Simulation summary

Compound	Space group	System	Functional	Heat of solution of Rh [eV]	Heat of solution of Rh at saturation [eV]	Change of volume by one atom of Rh [Å³]
Hf2GaN	P63/mmc	dilute Rh solute	r²SCAN	-0.45	0.96	-0.1
Ti5MoN6	C2/m	isolated Rh impurity	r²SCAN	2.58	2.97	1.8
Zr2TiN	Immm	dilute Rh solute	r²SCAN	0.66	2.51	-3.8
Co7Ni	Fm-3m	dilute Rh solute	r²SCAN	0.03	0.10	5.0
C40 TiSi2	-	isolated Rh impurity	r²SCAN	-1.37	0.35	-4.8
Ta5Au	Cmmm	isolated Rh impurity	r²SCAN	-1.37	0.03	-3.3
Ti5Al2C3 MAX phase	-	isolated Rh impurity	r²SCAN	-0.31	1.55	-3.3
Ta4CN	C2/m	isolated Rh impurity	r²SCAN	0.99	1.73	-0.3